Q: What does r²SCAN+rVV10 give for C12H8O2S (P21, #4)?
A: The elastic constant C44 is 5.4 GPa, the elastic constant C55 is 7.6 GPa, the elastic constant C66 is 4.3 GPa, the elastic constant C15 is 4.5 GPa, the elastic constant C25 is -1.6 GPa and the elastic constant C35 is 3.6 GPa.

Task: estimate the r²SCAN+rVV10 result for C12H12AgN3O5 (P-1).
Answer: elastic constant C11 24.9 GPa, elastic constant C12 11.2 GPa, elastic constant C13 17.4 GPa, elastic constant C22 23.0 GPa, elastic constant C23 11.1 GPa and elastic constant C33 39.9 GPa

Task: estimate the DFT (r2SCAN) result for NbPd2Au2 (C2/m, #12).
Answer: elastic constant C44 106 GPa, elastic constant C55 60.8 GPa, elastic constant C66 98.6 GPa, elastic constant C15 17.2 GPa, elastic constant C25 1.2 GPa and elastic constant C35 -16.1 GPa

Task: estimate the DFT (r2SCAN) result for Nd3Si2O8Cl (Pnma).
Answer: elastic constant C44 48.3 GPa, elastic constant C55 62.2 GPa and elastic constant C66 22.4 GPa